Simulation summary

Formula; Space group; System; Functional; Result
AlGaSr; No. 187; -; AM05; "density of states N(E) averaged over approximately EF ± 0.2 eV 0.532 states/eV per atom; average electron speed at the Fermi level 4.779 10⁵ m/s"
NbS2Se2Sn; No. 156; -; PBE+D3(BJ); density of states N(E) averaged over approximately EF ± 0.2 eV 0.550 states/eV per atom
Co4Fe2PbSi; No. 166; biaxially strained by +0.5% in the (0001) plane; PBE; "density of states N(E) averaged over approximately EF ± 0.2 eV 0.643 states/eV per atom; spin polarization near the Fermi level -28.07 %; maximum local spin moment 2.748 μB; energy relative to the unstrained structure 0.480 meV per atom; average of the two in-plane principal stresses (tension taken as positive) 1.188 GPa"
Co3PdPt3; No. 146; with the lattice vectors of Co3PdNi3; PBE; "density of states N(E) averaged over approximately EF ± 0.2 eV 1.021 states/eV per atom; spin polarization near the Fermi level -15.44 %; maximum local spin moment 1.573 μB"
AlBNSb; R3m; -; PBE+D3(BJ); "density of states N(E) averaged over approximately EF ± 0.2 eV 0.143 states/eV per atom; G_VRH 60.61 GPa; VRH Young's modulus 154.2 GPa; elastic constant C11 214.0 GPa; elastic constant C12 63.99 GPa; elastic constant C13 49.77 GPa"
IrRh2Sn; No. 139; uniaxially strained by +3.6% along [001], zero transverse strain; LDA; "density of states N(E) averaged over approximately EF ± 0.2 eV 1.255 states/eV per atom; average electron speed at the Fermi level 2.116 10⁵ m/s"
CGePbSn; No. 156; external pressure of 4 GPa; PW91; density of states N(E) averaged over approximately EF ± 0.2 eV 0.286 states/eV per atom
N5Nb2Ta2Ti; No. 160; external pressure of 4 GPa; PBE; density of states N(E) averaged over approximately EF ± 0.2 eV 0.451 states/eV per atom